compound	space group	system	functional	result
Re7Fe	Fm-3m	-	DFT-HSE06	calculated Eg 0.00 eV
MnPt	P4/mmm	-	AM05	magnetic moment 0.00 μB/atom
Hf2IrSi2	C2/m	at 2 GPa	DFT-PBEsol	volume per atom 16.0 Å³/atom
HfS2Te4Zr2	Cm	(001)-plane biaxial strain: -1.2%	r²SCAN+D3(BJ)	volume per atom 28.0 Å³/atom
Co8MoNiTa2	P3m1	-	PET-OMat-S (machine-learned potential)	K0 198 GPa
Ba2BiBr	R-3m	-	DFT-PBEsol	volume per atom 41.2 Å³/atom
Br2GaI	C2/m	external pressure of 2 GPa	r²SCAN+D3(BJ)	calculated Eg 3.12 eV
Co2Ni3Pt	P3m1	(0001)-plane biaxial strain: -1.2%	DFT-PBEsol	out-of-plane strain ε⊥ for the (0001) orientation 0.772 %